Computed values

According to PBEsol (partly with r²SCAN force constants) + T-matrix and Boltzmann transport, Br on C's site in 4H-SiC (P63mc) (4H polytype, hexagonal (h) C site, charge +3, no free-carrier scattering, 1e20 defects/cm³) (remark: the same calculation in r2SCAN missed its lab check on dopants that give free carriers; the defect's scattering is probably a little low; from a small supercell, whose images affect the defect strongly) has an average defect scattering rate of 2 THz phonons from the force-constant difference alone of 0.15 ns⁻¹, an average defect scattering rate of 3 THz phonons from the force-constant difference alone of 0.82 ns⁻¹, an average defect scattering rate of 4 THz phonons from the force-constant difference alone of 3.0 ns⁻¹, an average defect scattering rate of 6 THz phonons from the force-constant difference alone of 46 ns⁻¹, an average defect scattering rate of 8 THz phonons from the force-constant difference alone of 150 ns⁻¹ and an average defect scattering rate of 12 THz phonons from the force-constant difference alone of 86 ns⁻¹. According to transition-state theory on ωB97M-V//r²SCAN+rVV10, the reaction O-H* + SiMe3Cl → O-SiMe3* + HCl (first ligand exchange) on amorphous SiO₂ with 4.1 OH groups per square nanometer (1.45 nm² cell) (remark: r2SCAN+rVV10 missed its lab check on barriers; one patch of a glass that a learned potential made; the reference surface relaxed to a lower form) has a base-10 logarithm of the rate constant (s⁻¹) at 300 °C, with the adsorbed state as the initial state of -0.1 and a base-10 logarithm of the rate constant (s⁻¹) at 400 °C, with the adsorbed state as the initial state of 1.6. At the B3LYP-D4/C-PCM level, the second transition state for Ga–P bond breaking in GaP etching by liquid water (cluster model Ga(OH)₂(H₂O)-PH₂) (2 further explicit waters, in pure water, hydrolysis; at this point: Ga-P breaks) shows a gallium–phosphorus separation along the bond to the leaving group of 3.043 Å and an unsigned wavenumber of the imaginary mode of 30 cm⁻¹. According to HSE06 on r²SCAN geometries, an In atom (neighbours O at 2.11, 2.15, 2.18, 2.34 and 2.39 Å; H at 1.91 Å; nearest metal Ga at 2.99 Å; 1.91 Å from the defect) at an O vacancy holding one H (charge 0; as H on metal; the missing O was bonded to 2 In and 2 Zn; nearest metals Zn at 1.9 Å, In at 2.0 Å, In at 2.5 Å, Zn at 2.8 Å and In at 3.5 Å) in amorphous InGaZnO₄ quenched at 270 K/ps (remark: not checked against measurements; a learned potential made the glass; this method's Ga and In couplings were 30 to 70% too small in two measured radicals; the isotropic part lacks core polarization; this form is never the stable one in HSE06) has a ¹¹⁵In isotropic hyperfine coupling constant of -20.1 MHz, a weakest principal hyperfine coupling to the indium-115 nucleus of -15.9 MHz, an intermediate-magnitude principal value of the ¹¹⁵In hyperfine tensor of -22.2 MHz and a ¹¹⁵In hyperfine coupling tensor principal component (largest in magnitude) of -22.2 MHz. According to transition-state theory on r²SCAN+rVV10, bis(cyclopentadienyl)ruthenium adsorbed on a full inhibitor layer of acetic acid (bound by AcOH + NH2* → C2H3O2* + NH3; 4.3 per nm²) on non-crystalline Si₃N₄ with 4.3 surface NH₂ and 4.3 surface NH per square nanometer (1.16 nm² cell, gas at 10 Pa) (remark: not checked against measurements; one patch of a glass that a learned potential made; the slab has a lower form; with estimated vibrations) has a log10 θ_mol,eq (fractional, non-reactive) at 250 °C of -5.9. At the PBEsol ΔSCF on r²SCAN+rVV10 geometries level, a surface Si atom (bonded to 3 Si, and to Si of the adsorbate; 0.3 Å below the adsorbate-free surface's top heavy atom) beside reacted SiCl4 (split into Cl3Si (on Si) and Cl (on Si)) on clean Si(100)-p(2×2) with buckled dimers (coverage 0.85 per nm²) (remark: its lab check passed, but had no case like this; other products may be lower) shows a Si 2p3/2 binding energy (referenced to the vacuum level of the adsorbate-free surface, calibrated to one measured line) of 104.55 eV and a ΔBE(Si 2p3/2) vs. the substrate peak of 0.21 eV. According to LDA on PBEsol geometries, a random distribution of silicon vacancies in SiTi (No. 62) (6.2 per 100 lattice sites, or 12% of the Si sites) has an electronic density of states at the Fermi energy, N(EF) of 0.73 states/(eV atom). At the scalar-relativistic r²SCAN level, the Mn–Ag pair (neutral atoms, isolated) (lowest electronic state found) shows a HOMO level at 0.25 Å separation of -1.52 eV, a HOMO level at 0.3 Å separation of -4.60 eV, a HOMO level at 0.35 Å separation of -4.36 eV, a HOMO level at 0.4 Å separation of -4.89 eV, a HOMO level at 0.45 Å separation of -4.76 eV and a HOMO level at 0.5 Å separation of -4.32 eV. At the r²SCAN+rVV10 level, wurtzite ZnO doped with 33.3% Be on the cation sites (stress-free, one quasi-random Zn32Be16O48 cell) shows a mean Born effective charge of Zn, ⊥ c of 2.02 e, a mean Z*33 of Zn (3 ∥ c) of 2.10 e, a mean Born effective charge of Be, ⊥ c of 1.92 e, a mean Z*33 of Be (3 ∥ c) of 1.96 e, a mean Born effective charge of O, ⊥ c of -1.99 e and a mean Z*33 of O (3 ∥ c) of -2.05 e. At the HSE06 on r²SCAN+rVV10 geometries level, a free-standing (100) film of 6 cation layers cut from brookite (Pbca) TiO2 (indexed on a 9.2 × 5.4 × 5.1 Å cell, with 1 H2O taken up on each face per 28 Å² cell) (remark: this method missed its lab check; sensitive to the arrangement of H; the k-mesh can miss a band edge) shows an ionisation energy from the bulk band edge (mean of both faces) of 8.19 eV. According to ωB97X-D3(BJ), gaseous ZnH(SMe) (name: hydrido(methanethiolato)zinc) has a center-to-ligand Zn-H separation of 1.531 Å, a Zn–S separation of 2.162 Å and a bond angle ∠(H–Zn–S) of 180 deg. At the DD-RSH-CAM level, Y on Li's site in ferroelectric LiTaO3 (R3c) shows a nearest-neighbor Y-O distance (charge state +2) of 2.16 Å, a magnitude of the Y displacement from its lattice site for defect charge +2 of 0.30 Å, a nearest-neighbor Y-O distance (charge state +1) of 2.16 Å and a magnitude of the Y displacement from its lattice site for defect charge +1 of 0.22 Å. According to PBEsol, a N interstitial in Al₃Zr (No. 221) (remark: not checked against measurements) has a formation energy relative to the most stable N site in the extreme Al-rich limit, where a native defect has zero formation energy of 0.30 eV, a formation energy relative to the most stable N site in the extreme Zr-rich limit, where a native defect has zero formation energy of 0.00 eV and a defect formation energy relative to the lowest-energy N site, with chemical potentials halfway between their extremes of 0.00 eV. According to PBEsol, Cl on Si's site in Mo5Si3 (I4/mcm) (the 4a Si site) (remark: not checked against measurements) has a formation energy relative to the most stable Cl site in the extreme Mo-rich limit, where a native defect has zero formation energy of 0.71 eV, a formation energy relative to the most stable Cl site in the extreme Si-rich limit, where a native defect has zero formation energy of 2.26 eV and a defect formation energy relative to the lowest-energy Cl site, with chemical potentials halfway between their extremes of 0.91 eV. At the ωB97M-V//ωB97X-D3(BJ) level, gaseous Zr(NMe2)4 (name: tetrakis(dimethylamido)zirconium (TDMAZ)) (remark: not checked against measurements; the ion is at best metastable) shows an adiabatic electron affinity (AEA) of -0.39 eV and an E(neutral) − E(anion) at the anion's equilibrium geometry of 0.23 eV. According to rev-vdW-DF2, dissociation of adsorbed cyclo[CH(SiI₃)CHCHCHCH] into cyclo[CH(SiI₂)CHCHCHCH]* and I* on Ni/Si-terminated NiSi(111) has a Si-I separation at the saddle point for the dissociating bond of 3.07 Å, an abs(ν_imag) at the TS, rigid slab of 24 cm⁻¹, a q_Bader(ads) at the TS of -2.09 e and a ZPVE correction to the forward barrier height of -0.03 eV.